Simulation summary

PET-OMat-S (machine-learned potential) run on Cu3 Pd2(10-11) slab in R-3m, slab thickness = 4.7 Å finished: surface energy = 1.58 J/m²
MACE-MPA-0 (machine-learned potential) run on D03 Fe3Si(110) slab, slab thickness = 9.9 Å finished: surface energy = 2.15 J/m²
MACE-MPA-0 (machine-learned potential) run on α-HGaO2(010) slab, slab thickness = 6.0 Å finished: surface energy = 0.95 J/m²
optB88-vdW run on Ca2SnGe in Amm2, (010) surface, 9.4 Å film (remark: doubtful: it includes the strain energy of another functional's geometry) finished: surface energy = 1.09 J/m²
DFT-PBE run on Nb1 O4 Ti1(100) slab in Cmmm, slab thickness = 10.0 Å finished: surface energy = 0.77 J/m²
DFT-PBE run on ZrCuSiAs in P4/nmm, (100) surface, 7.3 Å film (remark: doubtful: it includes the strain energy of another functional's geometry) finished: surface energy = 1.56 J/m²
PET-OMat-S (machine-learned potential) run on Hf1 N3 Zr2(10-10) slab in P-3m1, slab thickness = 11.1 Å finished: surface energy = 2.27 J/m²
SevenNet-0 (machine-learned potential) run on TiSe in P63/mmc, (10-10) surface, 5.8 Å film finished: surface energy = 0.39 J/m²
DFT-PBE run on Hg2 Mg1 Se1 Te2(100) slab in I-4m2, slab thickness = 6.9 Å finished: surface energy = 0.20 J/m²
DFT-PBEsol run on Be1 S2 Zn1(11-20) slab in R3m, slab thickness = 5.4 Å finished: surface energy = 0.59 J/m²
DFT-r2SCAN run on trigonal BaSi2(11-20) slab, slab thickness = 6.1 Å finished: surface energy = 0.58 J/m²
DFT-PBEsol run on C1 Mo2(010) slab in Pbcn, slab thickness = 9.1 Å (remark: doubtful: it includes the strain energy of another functional's geometry) finished: surface energy = 3.43 J/m²
PET-MAD-S 1.6 (machine-learned potential) run on Ca2 F6 Sr1(10-10) slab in P-3m1, slab thickness = 10.2 Å finished: surface energy = 0.84 J/m²
MACE-MPA-0 (machine-learned potential) run on bcc Mo(110) slab, slab thickness = 11.0 Å finished: surface energy = 2.77 J/m²; vs measured: Mo (Im-3m): mean surface energy 1.96 J/m² (solid at melting point)
r2SCAN+rVV10 run on ordered Mg0.8Cd0.2Ag(110) slab in P4/mmm, slab thickness = 4.8 Å (remark: doubtful: it includes the strain energy of another functional's geometry) finished: surface energy = 1.01 J/m²
SevenNet-l3i5 (machine-learned potential) run on TaNbAsP in Imm2, (010) surface, 10.3 Å film finished: surface energy = 2.18 J/m²